Simulation summary

Ge₃N₆Y₂ in Fdd2, No. 43
functional: r2SCAN
formation energy: -0.79 eV per atom

Ir₂O₆Sn in P-31m, No. 162
functional: r²SCAN+rVV10
formation energy: -1.12 eV per atom

Ba₄CoFeN₄ in P4/mmm, No. 123
functional: r2SCAN
formation energy: -0.55 eV per atom

ZrZnBi2 in I4/mmm
functional: r²SCAN+rVV10
formation energy: -0.19 eV per atom

CMn₂Nb₃ in P4₁32, No. 213
functional: r2SCAN
formation energy: -0.20 eV per atom

AgGeF3 in P1
functional: r2SCAN
formation energy: -1.91 eV per atom

As₅Ba₂La₂Nb in P-1, No. 2
functional: r2SCAN
formation energy: -1.17 eV per atom

CuGe₂O₅ in P2/m, No. 10
functional: r2SCAN
formation energy: -1.53 eV per atom

Br₂CoFLi in Ibam, No. 72
functional: r²SCAN+U
formation energy: -1.63 eV per atom

TeSO in P1
functional: r²SCAN+rVV10
formation energy: -0.54 eV per atom

BiGa₅Ge₂ in R-3m, No. 166
functional: r2SCAN
formation energy: 0.16 eV per atom

Ba2Mg3O5 in Pmmn
functional: r2SCAN
formation energy: -2.84 eV per atom

FeLi₂S₅Y₂ in P-1, No. 2
functional: r2SCAN
formation energy: -1.78 eV per atom

Co₂HfO₆Zn in Pna2₁, No. 33, ISPIN = 1
functional: r²SCAN+U
formation energy: -1.98 eV per atom

Cu₅OsTe₂Ti₁₆ in P1, No. 1
functional: HSE06+D3
formation energy: -0.26 eV per atom

GeSSe₃ in Pmmn, No. 59
functional: r²SCAN+rVV10
formation energy: -0.07 eV per atom

Mo₄Si in I4/mmm, No. 139
functional: r2SCAN
formation energy: 0.06 eV per atom

Cs2PtI2Cl4 in I4/mmm
functional: r²SCAN+rVV10
formation energy: -1.35 eV per atom

As₅La₃Mo in Pcca, No. 54
functional: r²SCAN+rVV10
formation energy: -1.22 eV per atom

B₄C₃V₃W₂ in P-6m2, No. 187
functional: r2SCAN
formation energy: -0.49 eV per atom

Ca₃CdSe₄ in Pm-3m, No. 221
functional: r²SCAN+rVV10
formation energy: -1.90 eV per atom

BeO₄Y₂ in Pnma, No. 62
functional: r2SCAN
formation energy: -3.59 eV per atom

Mn6C2N in I41/amd
functional: r²SCAN+rVV10
formation energy: -0.17 eV per atom

La₃MnN₅ in I4/mcm, No. 140
functional: r2SCAN
formation energy: -1.25 eV per atom

Ba₂CoN₂Ni in C2/m, No. 12
functional: r2SCAN
formation energy: -0.54 eV per atom

As₄ScSr₃Y in P4/nmm, No. 129
functional: r2SCAN
formation energy: -1.19 eV per atom

ZnTi2Se4 in Fd-3m
functional: r2SCAN
formation energy: -1.18 eV per atom

Co₃F₁₀ in P1, No. 1
functional: r²SCAN+U
formation energy: -1.92 eV per atom

B₃CoFe₃ in Pnma, No. 62
functional: r2SCAN
formation energy: -0.22 eV per atom

As₂S₃Sc₄ in C2/m, No. 12
functional: r²SCAN+rVV10
formation energy: -1.93 eV per atom

CaNiSc₂ in Pmc2₁, No. 26
functional: r2SCAN
formation energy: -0.18 eV per atom

Be₆C₄Si in R3m, No. 160
functional: r2SCAN
formation energy: -0.17 eV per atom